DFT results

[DFT-PBEsol] Ru_2 on F-terminated Si(100)-(2×1), one F per dimer atom, best structure found, including reacted configurations (remark: the same calculation in r2SCAN+rVV10 missed its lab check; an atom lies within the surface; it reacts with the surface, and a lower structure may well be missing): energy per atom to break the cluster up completely into isolated adatoms on the surface = 0.16 eV, energy per atom above the bulk-metal reference = 1.23 eV, average binding energy per atom of the supported cluster, free-atom reference (positive = bound) = 6.54 eV
[rev-vdW-DF2//r2SCAN+rVV10] InEt3 adsorbed on bare amorphous InGaZnO4, undissociated, 0.86 molecules/nm² (remark: not checked against measurements; one small patch, and a learned potential made the glass; at best metastable, as a reacted form is lower in r2SCAN+rVV10): E_ads (negative for stable adsorption) = -1.66 eV
[ωB97M-V//ωB97X-D3(BJ)] gaseous HONO, name: nitrous acid (remark: not checked against measurements): negative-ion vertical detachment energy = 0.96 eV
[r2SCAN+rVV10] HCHO-adsorbed α-cristobalite SiO2 (101) surface, 4.9 single silanol groups/nm², undissociated, 0.61 molecules/nm² (remark: at best metastable, as a reacted form is lower in r2SCAN+rVV10): E_def,surf = 0.23 eV, deformation energy of the adsorbate = 0.01 eV, interaction energy between the distorted adsorbate and distorted surface = -0.82 eV, nonlocal dispersion contribution to the adsorption energy = -0.11 eV, ΔZPE of adsorption = 0.08 eV, largest harmonic wavenumber of the adsorbed species = 3034 1/cm
[r2SCAN ΔSCF] 2H-MoS2, H–N defect pair (H_{i}–N_{S}), 2H polytype, at the measured lattice, charge 0, atom: N with 1 H at 1.02 Å and 3 Mo at 2.09 Å, part of the defect (remark: such values missed their lab check): N 1s core-level shift with respect to N_S in the -1 charge state = 1.73 eV, initial-state contribution to the N 1s core-level shift relative to substitutional N on the S site in charge state -1 = 1.20 eV, core-hole screening contribution to the N 1s binding-energy shift with respect to substitutional N_S with charge -1 = 0.53 eV
[transition-state theory on rev-vdW-DF2//r2SCAN+rVV10] bare Mo(110), reaction [C5H4N]* + Ru(EtCp)2 → EtCp* + [C5H4N]Ru(EtCp)* (Ru(EtCp)2 = bis(ethylcyclopentadienyl)ruthenium) at a full inhibitor layer of pyridine (bound by pyridine → C5H4N* + ½ H2; 4.6 per nm²), 1.54 nm² cell, gas at 10 Pa (remark: not checked against measurements; from a constrained structure, not a true saddle; the final products' energy is unknown; with estimated vibrations): log10 of the site-normalized net reaction rate in s⁻¹ at 150 °C, with competing channels neglected = -64.6, log10 of the site-normalized net reaction rate in s⁻¹ at 250 °C, with competing channels neglected = -52.6, log10 of the site-normalized net reaction rate in s⁻¹ at 350 °C, with competing channels neglected = -44.3
[r2SCAN+rVV10] polar Pca2₁ phase of ZrO2 with 6.25 cat.% Al and compensating vacancies on 1.56% of O sites, (001) film, +1% biaxial strain, Zr30Al2O63 SQS cell, single domain, axis 1 = long axis, axis 3 ∥ P (fluorite reference) (remark: not checked against measurements): stress-form piezoelectric constant (e33) = -1.41 C/m², stress-form piezoelectric constant (e31) = -1.40 C/m², stress-form piezoelectric constant (e32) = -1.79 C/m², stress-form piezoelectric constant (e15) = -0.20 C/m², stress-form piezoelectric constant (e24) = 1.03 C/m²
[rev-vdW-DF2] BH3 on F-precovered Ir(111) (13.6 F/nm²), surface cell area 1.03 nm² (remark: this method missed its lab check on clean surfaces): adsorption energy (negative values indicate binding) = -0.18 eV